BEEF-vdW on rev-vdW-DF2 geometries predicts that an ordered monolayer of the carboxylic acid C12H24O3 (R-COOH → RCOO* + ½ H2, R = 11-hydroxyundecyl) on Mo(110) (clean surface) (4.09 molecules per nm², 2 per cell) (remark: not checked against measurements) has a work function of the uncoated surface of 4.80 eV.
transition-state theory on r2SCAN+rVV10 gives the reaction GeH4(g) → GeH3* + H* (dissociative adsorption) at the two atoms of one dimer (bare Ge and bare Ge) on clean Si(001)-2×1, with its top layer of Ge (2.36 nm² cell) (remark: this method missed its lab check on barriers) a log10 of the rate constant of crossing the barrier in s⁻¹ (from the adsorbed state, 800 °C) of 9.3 and a log10 of the rate constant of crossing the barrier in s⁻¹ (from the adsorbed state, 1000 °C) of 9.7.
transition-state theory on ωB97M-V//r2SCAN+rVV10 predicts that the reaction O-[C3H9Si]* + Hf(OtBu)4 → O-Hf(OtBu)3* + [C3H9Si]OtBu (Hf(OtBu)4 = tetrakis(tert-butoxo)hafnium) at a full inhibitor layer of (dimethylamino)trimethylsilane (bound by SiMe3(NMe2) + H* → SiC3H9* + C2H7N; 2.5 per nm²), less one molecule per cell, on amorphous HfO2 with 6.7 OH per nm² (1.19 nm² cell, gas at 10 Pa) (remark: not checked against measurements; an unconfirmed saddle; crowded by its periodic images; one patch of a glass that a learned potential made; with estimated vibrations) has a log10 of the rate constant of the reaction from the adsorbed state in s⁻¹ (250 °C) of -8.5.
r²SCAN predicts that an O atom (bonded to 2 In, 1 Ga and 1 Zn; 3.04 Å from the defect) at an O vacancy holding two H (charge +2; as one H on metal and a hydroxyl; the missing O was bonded to 2 In and 1 Ga; nearest metals In at 2.1 Å, In at 2.4 Å, Ga at 2.4 Å, Ga at 3.2 Å and Zn at 3.5 Å) in a-InGaZnO (In:Ga:Zn = 3:1:2) (remark: such values missed their lab check; a learned potential made the glass) has a quadrupole coupling C_Q of ¹⁷O of -1.88 MHz and a field-gradient asymmetry η of 0.82.
HSE06 gives C on N's site in Si2N2O in Cmc21 (charge 0, spin 1/2, about C1 symmetry, nucleus: O with 2 Si at 1.62 Å, 2.76 Å from the atom with the most spin) a net p spin on the atom (in its PAW sphere) of 0.014 electrons.
r²SCAN gives an O atom (of a hydroxyl; neighbours Zn at 2.04 Å (which has 4 O), Zn at 2.11 Å (4 O), In at 2.30 Å (5 O); H at 0.991 Å; 0.99 Å from the defect) at an O vacancy holding two H (charge +2; as one H on metal and a hydroxyl; the missing O was bonded to 2 In and 1 Zn; nearest metals In at 2.0 Å, In at 2.1 Å, Zn at 2.3 Å, In at 3.2 Å and Zn at 3.3 Å) in amorphous In-Ga-Zn oxide (In:Ga:Zn = 5:1:3) (remark: such values missed their lab check; a learned potential made the glass) a quadrupole coupling C_Q of ¹⁷O of -4.34 MHz and a field-gradient asymmetry η of 0.42.
HSE06 on r2SCAN geometries predicts that an O atom (bonded to 4 In; 2.63 Å from the defect) at an O vacancy (charge +2; the missing O was bonded to 4 In; nearest metals In at 2.3 Å, In at 2.4 Å, In at 2.4 Å, In at 2.8 Å and In at 3.4 Å) in a-InGaZnO (In:Ga:Zn = 10:1:1) (remark: such values missed their lab check; a learned potential made the glass) has a quadrupole coupling C_Q of ¹⁷O of 3.80 MHz.
rev-vdW-DF2 predicts that AlH(CH3)Cl* → AlHCl* + CH3* on Al-terminated RuAl(100) (remark: this method missed its lab check) has an activation barrier from the adsorbed reactant of 1.26 eV and an energy of the transition state relative to the gas-phase reactant of -1.02 eV.
LAK on r2SCAN geometries predicts that an O atom (bonded to 1 In and 2 Ga; 2.76 Å from the defect) at an O vacancy holding one H (charge -1; as H on metal; the missing O was bonded to 3 In; nearest metals In at 1.6 Å, In at 2.1 Å, In at 2.2 Å, Ga at 2.9 Å and Ga at 3.5 Å) in amorphous InGaZnO4 generated with a cooling rate of 3 K/ps (remark: such values missed their lab check; a learned potential made the glass; metals trap two of the electrons, and in HSE06 such forms are almost never as stable as charge +1) has a quadrupole coupling C_Q of ¹⁷O of 4.45 MHz.
r2SCAN+rVV10 gives the reaction [C5H9O2]* + Hf(NMe2)4 → NMe2* + [C5H9O2]Hf(NMe2)3 (Hf(NMe2)4 = tetrakis(dimethylamido)hafnium) at a full inhibitor layer of pivalic acid (bound by tBuCOOH + OH* → C5H9O2* + H2O; 2.8 per nm²), less one molecule per cell, on amorphous SiO2 with 4.1 OH per nm² (1.45 nm² cell) (remark: not checked against measurements; an unconfirmed saddle; one patch of a glass that a learned potential made; the slab has a lower form) a transition-state energy (relative to the separated reactants) of 0.19 eV and an activation barrier (from the adsorbed state) of 1.14 eV.
DD-r2SCAN predicts that O-site N (N_O) in cubic indium oxide (in its lowest form at each charge) (remark: not checked against measurements) has a transition level above valence band (0/-1) of 2.56 eV, a pressure coefficient of the transition level's height above the valence band (0/-1) of 5 meV/GPa and a pressure coefficient of the transition level's depth below the conduction band (0/-1) of 31 meV/GPa.
RPBE on r2SCAN geometries predicts that a vacancy of Cu in amorphous Cu50Zr50 (mean over sites) (remark: not checked against measurements; a learned potential made the glass; sites were chosen for an easy hop of the host's atom) has a formation energy (against bulk Cu) of 1.12 eV.